First-principles data

We ran DFT-r2SCAN on rhombohedral CdBa2TeO6 (R-3, No. 148) and found that its formation energy is -2.17 eV/atom.

We ran DFT-PBEsol on cubic ordered TiGa0.5Al0.5 (Fm-3m, No. 225) and found that its formation energy is -0.30 eV/atom.

When cubic SnAg2Ca (Fm-3m, No. 225) is calculated with r2SCAN+rVV10, the formation energy is -0.35 eV/atom.

We ran vdW-DF-cx on orthorhombic GaZr3N (Cmcm, No. 63) (remark: doubtful: it includes the strain energy of another functional's geometry) and found that its formation energy is -1.26 eV/atom.

When AgIn2SnBi (P3m1) is calculated with OFR2, the formation energy is 0.06 eV/atom.

When tetragonal CdNaKS2 (I-4m2, No. 119) is calculated with DFT (LDA) (remark: doubtful: it includes the strain energy of another functional's geometry), the formation energy is -0.96 eV/atom.

We ran DFT-PBEsol on rhombohedral ordered PbSi1.5Ge2.5 (R3m, No. 160) and found that its formation energy is 0.21 eV/atom.

When orthorhombic HfSc2Se4 (Cmmm, No. 65) is calculated with SevenNet-0 (machine-learned potential), the formation energy is -1.58 eV/atom.

We ran DFT-PBEsol on hexagonal ordered Hf0.5Zr0.5As0.5P0.5 (P6_3mc, No. 186) and found that its formation energy is -1.35 eV/atom.

We ran PET-OMAD-S (machine-learned potential) on rhombohedral AlGaNSb (R3m, No. 160) and found that its formation energy is -0.28 eV/atom.

When Al2S2Te (I41md) is calculated with DFT-HSE06, the formation energy is -1.00 eV/atom.

When monoclinic InGaBAlP4 (Pm, No. 6) is calculated with WC (remark: doubtful: it includes the strain energy of another functional's geometry), the formation energy is -0.19 eV/atom.

We ran PBEsol+D3(BJ) on rhombohedral BiCsS2 (R3m, No. 160) and found that its formation energy is -0.95 eV/atom.

When alpha-Ta2C (P-3m1, No. 164) is calculated with DFT-HSE06, the formation energy is -0.79 eV/atom. When Ta2C (P-3m1) is measured, the formation enthalpy is -47.2 kcal/mol (298 K).

We ran rev-vdW-DF2 on monoclinic PtPdSr2As2 (Pc, No. 7) (remark: doubtful: it includes the strain energy of another functional's geometry) and found that its formation energy is -0.96 eV/atom.

When rhombohedral InZr2As (R3m, No. 160) is calculated with DFT (LDA), the formation energy is -0.72 eV/atom.

When hexagonal ordered Si0.5Ge0.5 (P-6m2, No. 187) is calculated with LAK, the formation energy is 0.05 eV/atom.

When Zn3Pb3Se5Te (P3m1) is calculated with DFT-PBEsol, the formation energy is -0.39 eV/atom.

We ran GAM on Mo2C (R-3m) and found that its formation energy is 0.19 eV/atom. In the lab, Mo2C (phase not stated) shows a formation enthalpy of -11 kcal/mol, or -0.159 eV/atom (298 K, combustion calorimetry).

When monoclinic Cu2Ge3O8 (C2/m, No. 12) is calculated with DFT-PBEsol (remark: not the ground state), the formation energy is -1.30 eV/atom.

When rhombohedral InScK2Cl6 (R-3, No. 148) is calculated with r2SCAN+rVV10, the formation energy is -2.13 eV/atom.

When ZrRhNiCu (Pmmm) is calculated with DFT-HSE06, the formation energy is -0.57 eV/atom.

When monoclinic FePTe (P2_1/c, No. 14) is calculated with MS0, the formation energy is -0.36 eV/atom.

When tetragonal ordered Zr0.5Ti0.5PtSi (P-4m2, No. 115) is calculated with PBEsol+SOC (remark: doubtful: it includes the strain energy of another functional's geometry), the formation energy is -1.00 eV/atom.